DFT results

* HgZnSe2 [P3m1]: Stillinger-Weber (force field) stiffness matrix element C44 17.42 GPa, Voigt-Reuss-Hill Poisson ratio ν_VRH 0.331, longitudinal wave speed cL in a polycrystal 3.573 km/s, aggregate shear-wave velocity VS 1.798 km/s, ΘD (elastic) 204.5 K
* AlBP2 [P-4m2, tetragonal]: MACE-MPA-0 (machine-learned potential) stiffness matrix element C44 56.00 GPa, Voigt-Reuss-Hill Poisson ratio ν_VRH 0.277, Vickers hardness HV from an empirical formula 6.314 GPa, longitudinal wave speed cL in a polycrystal 7.188 km/s, aggregate shear-wave velocity VS 3.990 km/s, ΘD (elastic) 527.7 K
* B2 ScAg [Pm-3m, cubic]: DFT (LDA) stiffness matrix element C44 51.17 GPa, Voigt-Reuss-Hill Poisson ratio ν_VRH 0.354, longitudinal wave speed cL in a polycrystal 4.637 km/s, aggregate shear-wave velocity VS 2.202 km/s, ΘD (elastic) 278.0 K
* MgCuSSe [P3m1, trigonal]: MACE-MPA-0 (machine-learned potential) stiffness matrix element C44 7.22 GPa, Voigt-Reuss-Hill Poisson ratio ν_VRH 0.408, longitudinal wave speed cL in a polycrystal 4.300 km/s, aggregate shear-wave velocity VS 1.695 km/s, ΘD (elastic) 202.8 K